First-principles data

Crystal & System & Functional & Maximum restoring force F$_{max}$ on H [eV/Å] & H rise at F$_{max}$ [Å] & Outgoing angle θ$_{out}$ measured from the normal as the H gets clear of the surface [°] & Surface-parallel component of the H kinetic energy at escape [eV] & Kinetic energy of the substrate when H clears the surface [eV] & Maximum atomic displacement in the slab as the H atom clears the surface [Å] \\
\hline
initially bare Si(100), with buckled dimers (p(2×2)), then modified (added HCl: 6.8 per nm²) & recoil ejection of H from the surface, kick along the outward normal to the H atom, which has 1 H-Si bond to the surface and lies 1.87 Å below the highest atom, 1.18 nm² cell at 0 K, one trajectory after a recoil of 3.861 eV & r2SCAN molecular dynamics & 3.27 & 0.62 & 57 & 0.25 & 0.03 & 0.11 \\